DFT results

Task: estimate the PBEsol result for KCsF2 (space group P4/mmm, no. 123).
Answer: CBM effective mass 0.48 mₑ

Q: What does PBE give for ZrAl2SrO6 (space group R32, no. 155)?
A: The CBM effective mass is 1.86 mₑ.

Task: estimate the PBE result for LaYTa2O8 (space group C2).
Answer: CBM effective mass 1.39 mₑ

Task: estimate the GLLB-SC result for hexagonal potassium antimonide (at p = 2 GPa).
Answer: CBM effective mass 0.27 mₑ

Task: estimate the LDA result for NbTaLi2O6 (space group R3, no. 146) (at p = 4.5 GPa) (remark: doubtful: the result may have an error that comes from the set-up or the analysis).
Answer: CBM effective mass 1.22 mₑ

Task: estimate the LDA result for ScLaB2O6 (space group R-3, no. 148) (+1.5% [11-20] uniaxial strain) (remark: doubtful).
Answer: CBM effective mass 2.83 mₑ

Task: estimate the PBE result for Ga4InP5 (space group R3m, no. 160) (at p = 0.5 GPa).
Answer: CBM effective mass 0.08 mₑ

Q: What does r²SCAN give for zinc-blende boron arsenide?
A: The CBM effective mass is 0.29 mₑ.

Q: What does vdW-DF-cx give for In2B3N5 (space group Fmm2, no. 42)?
A: The CBM effective mass is 0.48 mₑ.

Task: estimate the PBEsol result for TiGe3O8 (space group C2/m, no. 12).
Answer: CBM effective mass 1.21 mₑ

Task: estimate the PW91 result for Cd4SeTe3 (space group P3m1, no. 156) (biaxially strained by -1% in the (0001) plane).
Answer: CBM effective mass 0.05 mₑ

Task: estimate the r²SCAN result for HfGeZrTiO8 (space group I-4, no. 82) (biaxially strained by +2.4% in the (001) plane).
Answer: CBM effective mass 2.72 mₑ